{"formula": "K2MnF5", "sg": "P4/mmm, tetragonal", "case": "element: Mn", "xc": "PBEsol+U+V", "mean U by linear response [eV]": 5.30, "mean V to the ligands by linear response [eV]": 1.32, "d share of the valence-band top by PBEsol+U+V [%]": 47}
{"formula": "HgZnCrCl4", "sg": "I-4", "case": "element: Cr", "xc": "PBEsol+U+V", "mean U by linear response [eV]": 6.45, "mean V to the ligands by linear response [eV]": 0.55, "d share of the valence-band top by PBEsol+U+V [%]": 12}
{"formula": "K3CoF6", "sg": "Fm-3m", "case": "element: Co", "xc": "PBEsol+U+V", "mean U by linear response [eV]": 7.76, "mean V to the ligands by linear response [eV]": 1.95, "d share of the valence-band top by PBEsol+U+V [%]": 20}
{"formula": "KNiCoF6", "sg": "P2/m, monoclinic", "case": "element: Co", "xc": "PBEsol+U+V", "mean U by linear response [eV]": 6.23, "mean V to the ligands by linear response [eV]": 1.32, "d share of the valence-band top by PBEsol+U+V [%]": 9}
{"formula": "BaTcO3", "sg": "Pm-3m, cubic", "case": "element: Tc", "xc": "PBEsol+U+V", "mean U by linear response [eV]": 4.91, "mean V to the ligands by linear response [eV]": 1.37, "d share of the valence-band top by PBEsol+U+V [%]": 32}
{"formula": "NiScF6", "sg": "R-3", "case": "element: Ni", "xc": "PBEsol+U+V", "mean U by linear response [eV]": 6.74, "mean V to the ligands by linear response [eV]": 1.16, "d share of the valence-band top by PBEsol+U+V [%]": 5}
{"formula": "Rb2NiPdF6", "sg": "P4/mmm, tetragonal", "case": "element: Pd", "xc": "PBEsol+U+V", "mean U by linear response [eV]": 5.93, "mean V to the ligands by linear response [eV]": 1.37, "d share of the valence-band top by PBEsol+U+V [%]": 33}
{"formula": "CrV2SbO8", "sg": "C2/m, monoclinic", "case": "element: V", "xc": "PBEsol+U+V", "mean U by linear response [eV]": 6.88, "mean V to the ligands by linear response [eV]": 1.36, "d share of the valence-band top by PBEsol+U+V [%]": 12}
{"formula": "Rb2MnO3", "sg": "C2/c, monoclinic", "case": "element: Mn", "xc": "PBEsol+U+V", "mean U by linear response [eV]": 7.22, "mean V to the ligands by linear response [eV]": 1.16, "d share of the valence-band top by PBEsol+U+V [%]": 0.0}
{"formula": "Hg2Ni3F12", "sg": "R-3, rhombohedral", "case": "element: Ni", "xc": "PBEsol+U+V", "mean U by linear response [eV]": 8.61, "mean V to the ligands by linear response [eV]": 1.25, "d share of the valence-band top by PBEsol+U+V [%]": 10}
{"formula": "LiSr2FeN2", "sg": "P42/mnm, tetragonal", "case": "element: Fe", "xc": "PBEsol+U+V", "mean U by linear response [eV]": 8.51, "mean V to the ligands by linear response [eV]": 1.03, "d share of the valence-band top by PBEsol+U+V [%]": 13}
{"formula": "CuNi4O5", "sg": "C2/m", "case": "element: Ni", "xc": "PBEsol+U+V", "mean U by linear response [eV]": 7.70, "mean V to the ligands by linear response [eV]": 0.77, "d share of the valence-band top by PBEsol+U+V [%]": 14}
{"formula": "AgRhF6", "sg": "P-1", "case": "element: Rh", "xc": "PBEsol+U+V", "mean U by linear response [eV]": 5.74, "mean V to the ligands by linear response [eV]": 1.35, "d share of the valence-band top by PBEsol+U+V [%]": 31}
{"formula": "MnO2", "sg": "P2/m", "case": "element: Mn", "xc": "PBEsol+U+V", "mean U by linear response [eV]": 7.69, "mean V to the ligands by linear response [eV]": 1.31, "d share of the valence-band top by PBEsol+U+V [%]": 5}
{"formula": "FeWCl5", "sg": "C2/m, monoclinic", "case": "element: W", "xc": "PBEsol+U+V", "mean U by linear response [eV]": 3.10, "mean V to the ligands by linear response [eV]": 0.23, "d share of the valence-band top by PBEsol+U+V [%]": 59}
{"formula": "NiPt3O6", "sg": "Cmmm, orthorhombic", "case": "element: Ni", "xc": "PBEsol+U+V", "mean U by linear response [eV]": 7.66, "mean V to the ligands by linear response [eV]": 0.65, "d share of the valence-band top by PBEsol+U+V [%]": 74}
{"formula": "Ba2CuTcO5", "sg": "Pmmm", "case": "element: Tc", "xc": "PBEsol+U+V", "mean U by linear response [eV]": 5.01, "mean V to the ligands by linear response [eV]": 1.45, "d share of the valence-band top by PBEsol+U+V [%]": 28}
{"formula": "Tl4Cu2Fe4O9", "sg": "C2, monoclinic", "case": "element: Fe", "xc": "PBEsol+U+V", "mean U by linear response [eV]": 6.44, "mean V to the ligands by linear response [eV]": 1.41, "d share of the valence-band top by PBEsol+U+V [%]": 64}
{"formula": "NiF3", "sg": "C2/c", "case": "element: Ni", "xc": "PBEsol+U+V", "mean U by linear response [eV]": 9.68, "mean V to the ligands by linear response [eV]": 1.62, "d share of the valence-band top by PBEsol+U+V [%]": 8}
{"formula": "AlVMo2O6", "sg": "R32, rhombohedral", "case": "element: Mo", "xc": "PBEsol+U+V", "mean U by linear response [eV]": 4.50, "d share of the valence-band top by PBEsol+U+V [%]": 63}
{"formula": "MnFeO2(OH)2", "sg": "Fdd2", "case": "element: Fe", "xc": "PBEsol+U+V", "mean U by linear response [eV]": 6.04, "mean V to the ligands by linear response [eV]": 0.94, "d share of the valence-band top by PBEsol+U+V [%]": 20}
{"formula": "Tl2CoPdCl6", "sg": "P4/mmm, tetragonal", "case": "element: Pd", "xc": "PBEsol+U+V", "mean U by linear response [eV]": 6.02, "mean V to the ligands by linear response [eV]": 0.68, "d share of the valence-band top by PBEsol+U+V [%]": 19}
{"formula": "V2O5", "sg": "Cc, monoclinic", "case": "element: V", "xc": "PBEsol+U+V", "mean U by linear response [eV]": 7.13, "mean V to the ligands by linear response [eV]": 1.69, "d share of the valence-band top by PBEsol+U+V [%]": 2}
{"formula": "Rb2MnPdF6", "sg": "P4/mmm, tetragonal", "case": "element: Pd", "xc": "PBEsol+U+V", "mean U by linear response [eV]": 6.03, "mean V to the ligands by linear response [eV]": 1.37, "d share of the valence-band top by PBEsol+U+V [%]": 49}
{"formula": "Fe3O4", "sg": "Pmma, orthorhombic", "case": "element: Fe", "xc": "PBEsol+U+V", "mean U by linear response [eV]": 6.40, "mean V to the ligands by linear response [eV]": 0.98, "d share of the valence-band top by PBEsol+U+V [%]": 25}
{"formula": "TlTiCl3", "sg": "C2/c", "case": "element: Ti", "xc": "PBEsol+U+V", "mean U by linear response [eV]": 4.99, "mean V to the ligands by linear response [eV]": 0.26, "d share of the valence-band top by PBEsol+U+V [%]": 77}
{"formula": "CsKFe2S4", "sg": "C2, monoclinic", "case": "element: Fe", "xc": "PBEsol+U+V", "mean U by linear response [eV]": 5.28, "mean V to the ligands by linear response [eV]": 0.46, "d share of the valence-band top by PBEsol+U+V [%]": 8}
{"formula": "RbCrF3", "sg": "P3121, trigonal", "case": "element: Cr", "xc": "PBEsol+U+V", "mean U by linear response [eV]": 6.81, "mean V to the ligands by linear response [eV]": 1.39, "d share of the valence-band top by PBEsol+U+V [%]": 65}
{"formula": "VReCl6", "sg": "P-31m, trigonal", "case": "element: Re", "xc": "PBEsol+U+V", "mean U by linear response [eV]": 2.70, "mean V to the ligands by linear response [eV]": 0.02, "d share of the valence-band top by PBEsol+U+V [%]": 46}
{"formula": "IrP2", "sg": "P21/c", "case": "element: Ir", "xc": "PBEsol+U+V", "mean U by linear response [eV]": 5.09, "mean V to the ligands by linear response [eV]": 0.41, "d share of the valence-band top by PBEsol+U+V [%]": 9}
{"formula": "LiMnO2", "sg": "Cm, monoclinic", "case": "element: Mn", "xc": "PBEsol+U+V", "mean U by linear response [eV]": 6.46, "mean V to the ligands by linear response [eV]": 1.04, "d share of the valence-band top by PBEsol+U+V [%]": 24}
{"formula": "MgFe4MoO8", "sg": "C2/m, monoclinic", "case": "element: Mo", "xc": "PBEsol+U+V", "mean U by linear response [eV]": 4.41, "mean V to the ligands by linear response [eV]": 1.00, "d share of the valence-band top by PBEsol+U+V [%]": 50}